According to r2SCAN molecular dynamics, one impact of a neutral 35 eV Ar atom on (2×1)-reconstructed silicon (100) surface with one fluorine atom bonded to each dimer atom (incident along the normal, aimed at a point 0.1 Å from the highest Si atom, on a line that passes 0.59 Å from F 1.5 Å above the top and 0.10 Å from Si at the top, slab at 0 K, depths below the host's highest atom, negative above it) (remark: one trajectory, not a mean) has a ΔE<sub>pot</sub> at 258.1 fs of 18.52 eV and a ΔE<sub>pot</sub> at 341.6 fs of 14.20 eV.
At the r2SCAN molecular dynamics level, one impact of a neutral 4 eV Xe atom on clean (111) surface of platinum (incidence angle 45° from the surface normal, impact parameters 1.09 and 1.00 Å to two top-layer Pt atoms, slab at 0 K, depth measured from the topmost host atom, positive inward) (remark: one trajectory, not a mean) shows a ΔE<sub>pot</sub> at 400.6 fs of 0.68 eV and a ΔE<sub>pot</sub> at 442.6 fs of 0.74 eV.